DFT results

crystal; system; theory; remark; site-projected net spin of p character (PAW sphere) [electrons]
corundum (aluminium oxide); vacancy–Zn defect pair (Va_Al–Zn_Al), charge -1, spin 3/2, about C1 symmetry, nucleus: O with 2 Al at 1.85 to 1.91 Å and 1 Zn at 2.14 Å, 3.12 Å from the atom with the most spin; DFT-HSE06; the ground state is unsure; 0.625
aluminium nitride; substitutional Cr on the Al site (Cr_Al), charge +2, spin 1/2, about Cs symmetry, nucleus: N with 1 Cr at 1.80 Å and 3 Al at 1.97 to 1.99 Å, 1.8 Å from the atom with the most spin, mean of 2 alike; DFT-HSE06; -; -0.025
monoclinic hafnium dioxide; La–C defect pair (La_Hf–C_O), charge +2, spin 1/2, on the O site with 3 Hf at a mean 2.08 Å, about C1 symmetry, nucleus: O with 1 C at 1.40 Å and 3 Hf at 2.22 to 2.39 Å, 1.4 Å from the atom with the most spin; DFT-HSE06; -; 0.072